When tin-site cadmium in rutile tin(IV) oxide (N↑ − N↓ equivalent to 2 μB at q = 0 and 1 μB at q = -1) is calculated with DD-r2SCAN (remark: such values missed their lab check), the relaxation energy (charge 0, from the geometry of charge -1) is 0.61 eV, the Huang Rhys factor (charge 0, from the geometry of charge -1) is 12, the effective phonon energy (charge 0, along the 0/-1 configuration coordinate) is 39 meV, the relaxation energy (charge -1, from the geometry of charge 0) is 0.64 eV, the Huang Rhys factor (charge -1, from the geometry of charge 0) is 12 and the effective phonon energy (charge -1, along the 0/-1 configuration coordinate) is 42 meV.
When S on As's site next to interstitial H in zinc-blende GaAs [F-43m] (net spin 0 μB at charge +2 and 1 μB at charge +1, in a metastable form at charge +2) is calculated with HSE06 (remark: one charge is never the lowest (negative U); the pair isn't bound at some charges; such values missed their lab check), the relaxation energy (charge +2, from the geometry of charge +1) is 0.84 eV, the Huang Rhys factor (charge +2, from the geometry of charge +1) is 30, the effective phonon energy (charge +2, along the +2/+1 configuration coordinate) is 28 meV, the relaxation energy (charge +1, from the geometry of charge +2) is 0.56 eV, the Huang Rhys factor (charge +1, from the geometry of charge +2) is 23 and the effective phonon energy (charge +1, along the +2/+1 configuration coordinate) is 24 meV.